## ferroelectric orthorhombic HfO2, N interstitial, at the chemical-potential limit giving the lowest formation energy, Δμ(N) = -1.03 eV (elemental reference)
r2SCAN with HSE06 band edges results
remark: a lower state may be missing; not checked against measurements
formation energy with Fermi level at valence band top (charge +3): 1.21 eV
formation energy with Fermi level at valence band top (charge +2): 2.40 eV
formation energy with Fermi level at valence band top (charge +1): 3.69 eV
formation energy with Fermi level at valence band top (charge 0): 5.71 eV
formation energy with Fermi level at valence band top (charge -1): 8.36 eV
formation energy with Fermi level at valence band top (charge -2): 12.25 eV

## 3C-SiC (space group F-43m), Nb on Si's site, in the growth that favours it most, with chemical potentials relative to the elements of -1.28 eV for Nb and -0.59 eV for Si
r2SCAN with HSE06 band edges + a polaron self-interaction correction results
remark: not checked against measurements
formation energy with Fermi level at valence band top (charge 0): 3.83 eV